DFT results

ωB97X-D3(BJ) gives the pre-reaction complex of the gas-phase protolysis Zn(CH3)2 + N2H4 → Zn(NH2NH)(CH3) + CH4 (singlet) a scissile Zn–C bond distance of 1.97 angstrom, a MBO(Zn–C) for the bond broken during the reaction of 0.97, a scissile H–N bond distance of 1.01 angstrom, a MBO(H–N) for the bond broken during the reaction of 0.98, a Zn–N separation for the bond created by the reaction of 2.33 angstrom and a Mayer bond index of the Zn-N bond that the reaction creates of 0.22.
ωB97X-D3(BJ) gives gaseous ZnEtF⁺ (doublet, cation of: ethylfluorozinc) a distance from central Zn to ligand C of 2.110 angstrom, a Zn–F separation of 1.723 angstrom and a bond angle ∠(C–Zn–F) of 177 deg.
ωB97X-D3(BJ) gives gaseous ZnMe(NHMe) (name: methyl(methylamido)zinc) a distance from central Zn to ligand C of 1.930 angstrom, a Zn–N separation of 1.814 angstrom and a bond angle ∠(C–Zn–N) of 180 deg.
PBE0-D3(BJ) predicts that gaseous [Zn(iPr)2]2 has a Zn-C bond length (central atom to ligand) of 1.966 angstrom, a partial charge on the central Zn from IAO population analysis of 1.11 e, a net Bader charge on the Zn center of 0.78 e and a M–M distance, where M is the central atom of 2.872 angstrom.
PBE0-D3(BJ) gives gaseous ZnMe2(NH3) a Zn-C bond length (central atom to ligand) of 1.951 angstrom, a Zn-N bond length (central atom to ligand) of 2.375 angstrom, a partial charge on the central Zn from IAO population analysis of 1.22 e and a net Bader charge on the Zn center of 0.86 e.
ωB97X-D3(BJ) gives the vapor-phase ligand metathesis of ZnCl2 with Al(CH3)3 giving Zn(CH3)Cl and Al(CH3)2Cl a Zn-C distance (new bond, first product) of 1.93 angstrom, a Mayer bond order (MBO) of the newly formed Zn–C bond in the first product of 1.08, a Hirshfeld stockholder charge on the first product's zinc atom of 0.51 e, a r(Al–Cl) for the bond formed in the second product of 2.11 angstrom, a Mayer bond order (MBO) of the newly formed Al–Cl bond in the second product of 1.14 and a Hirshfeld atomic charge of Al in the second reaction product of 0.58 e.
ωB97X-V gives the product complex of the gas-phase ligand exchange Co(CH2CHCH2)(CO)3 + Zn(C2H5)2 → Co(C2H5)(CO)3 + Zn(CH2CHCH2)(C2H5) (singlet) a Zn–C separation for the bond created by the reaction of 1.96 angstrom and a Mayer bond index of the Zn-C bond that the reaction creates of 0.95.
ωB97X-D3(BJ) predicts that the reactant complex (RC) for the ligand-exchange reaction Pt(CH2CHCH2)2 + Zn(C2H5)2 → Pt(CH2CHCH2)(C2H5) + Zn(CH2CHCH2)(C2H5) in the gas phase (singlet) has a Zn–C separation for the bond created by the reaction of 3.19 angstrom and a Mayer bond index of the Zn-C bond that the reaction creates of 0.03.